crystal; system; theory; remark; result
polar orthorhombic (Pca21) ZrO₂ with Ba on 6.25% of the cation sites and compensating vacancies on 3.12% of the O sites; clamped to the polar phase's (001) plane at -2% biaxial strain, in its own lowest orientation, one quasi-random Zr30Ba2O62 cell; r²SCAN+rVV10; -; "effective coordination number of barium 6.7; average bond length lav of Ba 2.617 Å; effective coordination number of zirconium 6.5; average bond length lav of Zr 2.138 Å; effective coordination number of oxygen 3.2; average bond length lav of O 2.138 Å"
(Ba, W) co-doped monoclinic ZrO₂ (P21/c) with 3.12% Ba and 3.12% W on the cation sites; stress-free, one quasi-random Zr30BaWO64 cell; r²SCAN+rVV10; -; "effective coordination number of barium 6.7; average bond length lav of Ba 2.484 Å; effective coordination number of zirconium 6.7; average bond length lav of Zr 2.143 Å; effective coordination number of tungsten 6.3; average bond length lav of W 1.975 Å"
tetragonal (P42/nmc) phase of Hf₀.₅Zr₀.₅O₂ doped with Ba on 6.25% of cation sites, with 3.12% of the O sites vacant for charge compensation; clamped to the polar phase's (111) plane at 0% biaxial strain, in its own lowest orientation, one quasi-random Hf15Zr15Ba2O62 cell; r²SCAN+rVV10; the tetragonal cell is distorted, and is tetragonal only on average; "effective coordination number of barium 7.3; average bond length lav of Ba 2.609 Å; effective coordination number of hafnium 6.6; average bond length lav of Hf 2.133 Å; effective coordination number of zirconium 6.7; average bond length lav of Zr 2.155 Å"
(Ba, Mo) co-doped monoclinic HfO₂ (P21/c) with 3.12% Ba and 3.12% Mo on the cation sites; stress-free, one quasi-random Hf30BaMoO64 cell; r²SCAN+rVV10; -; "effective coordination number of barium 6.6; average bond length lav of Ba 2.470 Å; effective coordination number of hafnium 6.7; average bond length lav of Hf 2.127 Å; effective coordination number of molybdenum 6.0; average bond length lav of Mo 1.963 Å"